First-principles data

[PET-OMAD-S (machine-learned potential)] SbGa2Al4P7 (Imm2): E_f = -0.33 eV/atom
[DFT-r2SCAN] BaSr2CaMg4Co4Ga8 (I4/mmm): E_f = -0.24 eV/atom
[DFT (LDA)] NbZrSTe3 (P3m1): E_f = -0.81 eV/atom
[MS1] CdSn3Zn2O6 (Cmm2) (remark: doubtful: it includes the strain energy of another functional's geometry): E_f = -1.07 eV/atom
[DFT (LDA)] PuIn3 (Pm-3m): E_f = -0.34 eV/atom
[SCAN] PbBiTe3 (P21/m) (remark: doubtful: it includes the strain energy of another functional's geometry): E_f = -0.18 eV/atom
[PET-OMat-S (machine-learned potential)] TiMo3 (Fm-3m): E_f = -0.11 eV/atom
[mBEEF] Hf3Rh2PdAl3 (P-62m) (remark: doubtful: it includes the strain energy of another functional's geometry): E_f = -0.95 eV/atom
[revTPSS] InB4N3P2 (R3m) (remark: doubtful: it includes the strain energy of another functional's geometry): E_f = -0.03 eV/atom
[PBEsol+D3(BJ)] Mg3Zn4STe6 (R3m) (remark: doubtful: it includes the strain energy of another functional's geometry): E_f = -0.49 eV/atom
[SevenNet-l3i5 (machine-learned potential)] Ag4AlGa3Se8 (C2): E_f = -0.50 eV/atom
[GAM] Be2Zn2STe3 (R3m): E_f = -0.14 eV/atom